* Li2RhGeO6 [Pnn2]: DFT (r2SCAN) shear modulus G 69 GPa, Young's modulus of elasticity 174 GPa
* Ca4Ga5As [P3m1]: DFT (r2SCAN) (remark: the magnetic order is undecided) magnetization M 0.01 μB/atom
* Y3FeC4 [Immm]: DFT (r2SCAN) highest magnetic moment on any atom 2.68 Bohr magnetons, magnetisation μ_0M 0.00 T, magnitude of the spin polarisation P at the Fermi energy 0.00 %, FM stabilisation energy against the most favourable competing order -143 meV per magnetic atom
* molybdenum tribromide (MoBr3) [R-3c]: HSE06+D3 highest magnetic moment on any atom 2.09 Bohr magnetons, magnetisation μ_0M 0.00 T, FM stabilisation energy against the most favourable competing order -23 meV per magnetic atom
* Zr7N [P6_3/m], NM calculation: DFT (r2SCAN) V/N 20.8 Å³ per atom
* Ga9As8N [P1]: HSE06, with r2SCAN's spin-orbit correction calculated cell absorber E_g 0.68 eV
* calcite-type magnesium carbonate: r2SCAN+rVV10 D_calc 3.05 g/cm³, E_hull (compound itself excluded from the hull) -178 meV/atom, cohesive energy E_c 5.87 eV/atom [measured: density = 2958 kg/m³ (293 K), cohesive energy = 2725 kJ/mol (standard enthalpy of atomisation)]
* V5B2As [I4/mcm], (105) facet: DFT (r2SCAN) γ_surf 2.94 J/m2
* MnCu [P4/mmm]: DFT (r2SCAN) magnetization M 0.00 μB/atom
* Ba8Cu3Nb5O24 [Amm2], double counting: fixed, bands: pbesol, kelvin: 600: PBEsol+DMFT at 600 K with a fixed double counting magnetic-ion share of the DMFT DOS at the gap edge where that share is smaller (0 if gapless or if a wide band sets the gap) 0.00 %
* Ni2MoSe5 [P2/c]: r2SCAN+rVV10 D_calc 6.61 g/cm³, E_hull (compound itself excluded from the hull) 48 meV/atom, cohesive energy E_c 4.13 eV/atom, DOS at the Fermi level 0.26 per eV per atom
* calcium nitride (Ca3N2) [P6_3/mmc]: DFT (r2SCAN) D_calc 2.60 g/cm³, E_hull (compound itself excluded from the hull) 86 meV/atom, cohesive energy E_c 4.03 eV/atom [measured: Ca3N2 (cubic, Ia-3): density = 2.63 g/cm³ (X-ray)]
* corundum-type In2O3 [R-3c]: r2SCAN+rVV10 D_calc 7.30 g/cm³, cohesive energy E_c 4.66 eV/atom [measured: density = 7.3115 g/cm³ (α, corundum); In2O3 (cubic, Ia-3): cohesive energy = 4.4626 eV per atom (0 K)]
* TlGaO3 [P6_3/mmc]: r2SCANh V/N 12.1 Å³ per atom
* LaRuSiO5 [Pbam]: DFT (r2SCAN) magnetization M 0.00 μB/atom
* Nb6Sb2H [P-4m2]: DFT (r2SCAN) V/N 16.7 Å³ per atom